Computed values

rubidium silver gold sulfide (RbAg2AuS2) (space group C2/m), ε_biax = -0.8% in the (010) plane by DFT-PBEsol => energy relative to the unstrained cell 0.272 meV/atom, mean in-plane stress, positive in tension -0.193 GPa
CdSiTeO6 (space group P312) by DFT-PBEsol => calculated smallest direct gap 2.777 eV
half-Heusler TaCoSn (space group F-43m) by DFT (LDA) => volume 17 Å³/atom
Si5C (space group I-4m2), at 2.5 GPa by DFT-r2SCAN => lattice constant a 3.553 Å, lattice constant c 15.33 Å, density 2.616 g/cm³, mean distance to the nearest neighbour 2.152 Å, shortest distance from Si to its first shell of neighbours 2.033 Å, longest distance from Si to its first shell of neighbours 2.281 Å
germanous oxide (GeO) (space group Imm2), at 1 GPa by rVV10 => lowest optical phonon at the zone centre (negative if imaginary) 120.2 cm⁻¹
alpha-zinc diphosphide (space group P43212), ε_biax = +1% in the (001) plane by DFT-PBEsol => energy relative to the unstrained cell 1.663 meV/atom, mean in-plane stress, positive in tension 1.367 GPa
gallium aluminum arsenide (GaAl2As3) (space group P3m1), at the lattice parameters of InAl2As3 by DFT-r2SCAN => mean distance to the nearest neighbour 2.518 Å, mean distance from the Ga site to its 4 nearest neighbours 2.523 Å
cobalt hafnium silicide (Co2HfSi2) (space group I4/mmm) by DFT-PBEsol => formation energy -0.8 eV/atom
sodium hafnium tungsten oxide (Na2HfWO6) (space group R-3) by DFT-r2SCAN => formation energy -2.7 eV/atom
Sb6O8S (space group R-3) by DFT-PBEsol => hole mass (harmonic mean over directions) 1.032 m_e, shear modulus (Hill average) 24.33 GPa, Young's modulus (Hill average) 58.49 GPa, elastic constant C11 89.21 GPa, elastic constant C12 12.54 GPa, elastic constant C13 11.52 GPa
luzonite-type InGa3P4 (space group P-43m) by DFT-r2SCAN => highest zone-centre vibration of the computed cell 367.6 cm⁻¹, energy of mixing from InP and GaP in the F-43m structure 24.77 meV/atom
Cu-Zn-Al compound Cu5ZnAl2 (space group Cmmm), at the lattice parameters of Ni5ZnAl2 by DFT-r2SCAN => electron-phonon coupling constant λ 0.212, electrons' mean free path at 300 K 26.59 nm
OsPd5 (space group Cmmm) by DFT-r2SCAN (remark: without LO-TO splitting) => highest zone-center phonon frequency 224 cm-1
MnSnN2 (space group I-42d), on the lattice of ZnSnN2 by TASK => calculated band gap 0.0 eV
Cs2SeF4Cl2 (space group I4/m) by DFT-HSE06 => calculated smallest direct gap 3.883 eV
CsMgCuSe2 (space group Cmme) by DFT (LDA) => mean electron effective mass 0.28 m_e
TiTa4 (space group R-3m), -2.4% biaxial strain in the (0001) plane by DFT (LDA) => volume 17 Å³/atom
B2 VRu (space group Pm-3m), -2% biaxial strain in the (111) plane by PET-OMAD-S (machine-learned potential) => energy relative to the unstrained cell 13.53 meV/atom, mean in-plane stress, positive in tension -8.392 GPa
strontium platinum phosphide (SrPtP) (space group P63/mmc) by vdW-DF3-opt2 => density of states within about 0.2 eV of the Fermi level 0.574 states/eV per atom
SrAg5 (space group F-43m), on the lattice of LaAg5 by HISS+SOC => density of states within about 0.2 eV of the Fermi level 0.399 states/eV per atom
LaRhF6 (space group R-3) by SevenNet-0 (machine-learned potential) => shear modulus (Hill average) 12.56 GPa, Young's modulus (Hill average) 29.17 GPa, elastic constant C11 26.16 GPa, elastic constant C12 -1.44 GPa, elastic constant C13 14.00 GPa, elastic constant C33 42.53 GPa
Co-Ni-Zn compound CoNiZn2 (space group I4/mmm) by DFT-HSE06 => density of states within about 0.4 eV of the Fermi level 0.342 states/eV per atom
In4SnSb (space group P4mm) by DFT-PBEsol => volume 27 Å³/atom
Hf-Ir-In compound HfIr2In (space group P4/mmm) by DFT (LDA) => density of states within about 0.2 eV of the Fermi level 0.337 states/eV per atom, mean Fermi velocity 5.904 10⁵ m/s
Cu-Sn compound Cu3Sn (space group P63/mmc), under biaxial strain of +2% in the (0001) plane, other dimensions fixed by DFT-HSE06 => density of states within about 0.2 eV of the Fermi level 0.212 states/eV per atom, energy relative to the unstrained cell 8.197 meV/atom, mean in-plane stress, positive in tension 4.308 GPa
SrNbNO2 (space group P4mm), +4.5% [100]/[001] shear strain by DFT-PBEsol => lowest optical phonon at the zone centre (negative if imaginary) 129.5 cm⁻¹, mean electronic relative permittivity 5.738, long-wavelength refractive index (mean over directions) 2.395
Li-Ag-Cu compound Li2AgCu2 (space group I4/mmm) by DFT-r2SCAN (remark: doubtful: the cell and its end members may not have kept one structure) => energy of mixing from Ag3Cu2 and Li3Cu2 in the I4/mmm structure -63.88 meV/atom
sodium indium chloride (Na3InCl6) (space group R-3) by PET-OMAD-S (machine-learned potential) => elastic constant C44 11.35 GPa, Poisson's ratio (Hill average) 0.303, longitudinal speed of sound in a polycrystal 3.661 km/s, transverse speed of sound in a polycrystal 1.946 km/s, elastic Debye temperature 220.6 K
lithium silver lead iodide (LiAgPb2I6) (space group R3), at 8 GPa by mBEEF => calculated smallest direct gap 2.838 eV
Nb-Fe compound Nb2Fe (space group P-3m1), at 2.5 GPa by DFT-HSE06 => lowest optical phonon at the zone centre (negative if imaginary) 190.0 cm⁻¹
Sc-Ni-Ir compound Sc4NiIr3 (space group I4/mmm) by DFT-HSE06 (remark: doubtful: it includes the strain energy of another functional's geometry) => formation energy -1.1 eV/atom
ordered TiNiGe0.5Si0.5 (space group R3m) by SevenNet-l3i5 (machine-learned potential) => elastic constant C44 53.31 GPa, Poisson's ratio (Hill average) 0.361, longitudinal speed of sound in a polycrystal 6.444 km/s, transverse speed of sound in a polycrystal 3.004 km/s, elastic Debye temperature 412.3 K